Calculated properties

r2SCAN+rVV10 predicts that Ba6ZrO8 (barium zirconium oxide) (space group Fm-3m) has a largest longitudinal-mode acousto-optic figure of merit of 1.34 10⁻¹⁵ s³/kg, a largest Brillouin scattering figure of merit n⁷p²/ρv of 54.9 10⁻⁹ m² s/kg, a mean refractive index change per unit pressure of 2.46 10⁻³ per GPa and a largest stress-optical coefficient of 5.03 per TPa.

DFT-r2SCAN gives Zr2Be2Tl (space group P4/mbm) a shear modulus μ of 90 GPa and a Young's modulus of 215 GPa.

Boltzmann equation in r2SCAN+U, with Cu's mass set to 16 predicts that tetragonal CuCr2O4 (space group I41/amd) (temperature: 300, mass of: Cu, mass: 16.0) (remark: without scattering by spins) has an average lattice thermal conductivity at 300 K (BTE, r2SCAN+U) with the atomic mass of one element changed of 11.23 W m-1 K-1, a lattice thermal conductivity along the most conductive direction at 300 K from the Boltzmann transport equation (r2SCAN+U, atomic mass of one element changed) of 11.79 W m-1 K-1, a smallest principal value of the lattice thermal conductivity tensor at 300 K from the Boltzmann transport equation with r²SCAN+U and a modified mass for one element of 10.11 W m-1 K-1, a r²SCAN+U Boltzmann-transport phonon thermal conductivity anisotropy factor (maximum/minimum) at 300 K with one element's atomic mass altered of 1.17, a r2SCAN+U BTE mean phonon thermal conductivity κ_ph at 300 K with no isotope disorder and the mass of one element substituted of 11.27 W m-1 K-1 and a r²SCAN+U phonon BTE thermal conductivity in the a direction at 300 K with a modified mass for one atomic species of 11.79 W m-1 K-1.

vdW-DF-cx predicts that LaGeBi (space group Cmcm) has a heat of formation of -0.77 eV atom⁻¹.